Computed values

crystal	symmetry	theory	remark	hole mass (harmonic mean over directions) [m_e]
MgZn2Si3N6	#8	r²SCAN+rVV10	doubtful	0.765
NaAgGeS3	#4	DFT (PBEsol)	-	1.200
SnSi4C5	#44	DFT (PBE)	-	0.594
zircon-type hafnium silicate	-	DFT (PBE)	-	2.399
Sc3AlInN5	Cmcm	DFT (PBE)	doubtful	0.347
Cu4I3Br	#215	PBEsol+U	-	0.417
KAgAlF5	#47	DFT (PBE)	doubtful	5.046
MoSeTe	P63mc	DFT (PBE)	-	1.181